Computed values

bare NiAl(110), surface Al atom (bonded to 6 Ni and 3 Al, and to F of the adsorbate; 0.2 Å above the adsorbate-free surface's top heavy atom; one of 4 alike) beside intact adsorbed WF6, coverage 1.08 per nm²; r2SCAN+rVV10 (remark: partly dissociated, with a bond stretched by over 18%; may be in another magnetic state; at best metastable, as a reacted form is lower); minimum Al–Ni bond length: 2.47 Å; largest bonded Al–Ni distance: 2.67 Å; min. Al-Al bond distance: 2.83 Å; max. Al-Al bond distance: 2.99 Å; length of the Al-F bond to the adsorbed species: 1.86 Å